According to AM05, AgAu2InSb2 [P-4m2] has a DOS within ~0.2 eV of EF of 0.334 states/eV per atom.
At the HSE06 level, D022 tantalum trialuminide (remark: without LO-TO splitting) shows a highest-frequency Γ mode without LO–TO splitting of 364 cm⁻¹.
At the r2SCAN level, Sc3Zr [P-6m2] shows a calculated E_gap of 0.00 eV.
According to vdW-DF-C09, HfZr2Se6 [P-31m] has a mean atomic volume of 24.5 Å^3/atom.
At the HISS+SOC level, ordered Mg0.4Zn0.6S0.6Se0.4 [R3m] shows a calculated E_gap of 3.27 eV.
At the SevenNet-l3i5 (machine-learned potential) level, Sc2MgSe4 [R3m] shows a Voigt–Reuss–Hill shear modulus of 14.99 GPa, an aggregate Young's modulus Y (VRH) of 40.98 GPa, a stiffness matrix element C11 of 74.13 GPa, a stiffness matrix element C12 of 53.24 GPa, a stiffness matrix element C13 of 33.43 GPa and a stiffness matrix element C33 of 75.03 GPa.
According to r2SCAN, HfTaCS [P-6m2] has a formation enthalpy of -1.19 eV per atom.
According to r2SCAN, TiTa2Nb3 [P4/mmm] (+3% uniaxial strain along [110], other dimensions held) has a mean nearest-neighbour (NN) spacing of 2.839 Å, a shortest Nb–X distance (X in the first shell) of 2.826 Å and a longest center-to-vertex distance in the Nb coordination polyhedron of 2.924 Å.
At the HSE06 level, CsAuMgTe2 [Cmme] ((010) plane strained biaxially by +1.5%) shows a lowest Γ-point phonon frequency excluding acoustic modes (imaginary reported as negative) of 18.49 cm⁻¹.
At the GLLB-SC level, ordered Si0.5Sn0.5 [P63mc] shows a calculated E_gap of 0.75 eV.
At the SCAN level, L12-ordered Au3Cu (+2% (110) biaxial strain, out-of-plane dimension fixed) (remark: doubtful: the k-mesh, or the interpolation on it, may be too coarse) shows a DOS within ~0.2 eV of EF of 0.329 states/eV per atom and a mean magnitude of the group velocity on the Fermi surface of 8.703 10⁵ m/s.
According to PBEsol, ordered Ba3In2As0.5P3.5 [P1] has a reciprocal of the direction-averaged inverse hole effective mass of 0.358 m₀, a Voigt–Reuss–Hill shear modulus of 22.42 GPa, an aggregate Young's modulus Y (VRH) of 57.47 GPa, a highest zone-center phonon frequency of the computed cell of 311.8 cm⁻¹, a mixing energy relative to Ba3In2P4 and Ba3In2As4 in the C2/c structure of -3.113 meV atom⁻¹ and a ν_VRH of 0.282.
According to HSE06, YPd6Sb [P4/mmm] has a formation enthalpy of -0.80 eV per atom.
At the HSE06 level, RbBeSb [P-6m2] shows a calculated minimum direct band gap of 1.485 eV, a reciprocal of the direction-averaged inverse hole effective mass of 0.302 m₀, a Voigt–Reuss–Hill shear modulus of 23.34 GPa, an aggregate Young's modulus Y (VRH) of 56.19 GPa, a stiffness matrix element C11 of 92.79 GPa and a stiffness matrix element C12 of 23.11 GPa.
At the r2SCAN level, LiHfRhSn [F-43m] shows a conduction-band effective mass of 2.36 m₀.
At the r2SCAN level, Pd3Zn [Pm-3m] ((001) plane strained biaxially by +0.75%) shows a mean atomic volume of 14.5 Å^3/atom.